DFT results

r2SCAN+rVV10 gives a Co atom (in a molecule with no bond to the surface; bonded to 5 C and Co; one of 2 alike) of intact adsorbed dicobalt hexacarbonyl tert-butylacetylene on NH2/NH-terminated β-Si3N4(0001) with 6.0 NH2 nm⁻² and 6.0 NH nm⁻² (coverage 0.67 per nm²) a shortest Co–C bond length of 1.74 Å, a longest Co-C bond distance of 1.97 Å, a bond distance R(Co–Co) of 2.45 Å and a vertical distance above the highest heavy atom of the adsorbate-free surface of 3.6 Å.